First-principles data

| crystal | system | method | remark | segregation energy, E_seg = E(segregated) − E(most stable site in bulk Ir) [eV] |
|---|---|---|---|---|
| oxygen interstitial at the Σ75 asymmetric grain boundary (3 -4 0)/(2 -11 10) in face-centered cubic iridium, misorientation angle 52.2° | site ranked 120 of 132 from the most stable by a learned potential, 0.9 solute atoms per nm² | DFT-PBEsol | not checked against measurements | 0.34 |